First-principles data

Formula & Space group & Case & measured & Theory & Computed electronic band gap [eV] \\
\hline
Pb$_{2}$Ge$_{4}$SeTe$_{5}$ & C2/m & - & - & hybrid DFT (HSE06) & 0.56 \\
In$_{2}$PbZnCl$_{6}$ & R$\bar{3}$ & - & - & r2SCANh & 3.52 \\
NiAl$_{4}$ & I4/m & +2.4% biaxial strain in the (001) plane & - & hybrid DFT (HSE06) & 0.00 \\
Rb2SrSn2S4 & C2/m & +1% biaxial strain in the (001) plane & - & GW (G0W0 from HSE06) & 1.97 \\
CaAs$_{4}$ & P2$_{1}$/c & - & - & hybrid DFT (HSE06) & 1.15 \\
1T-NbSe$_{2}$ & P$\bar{3}$m1 & -1.2% uniaxial strain along [11-20] & unstrained NbSe2 (2H, P63/mmc): band gap 0 eV (a metal, no gap) & optB88-vdW & 0.00 \\
inverse perovskite Sc$_{3}$InN & - & +1.5% uniaxial strain along [001], other dimensions held & - & mBEEF & 0.00 \\
Zr$_{3}$Ir$_{2}$RhAl$_{3}$ & P$\bar{6}$2m & - & - & WC & 0.00 \\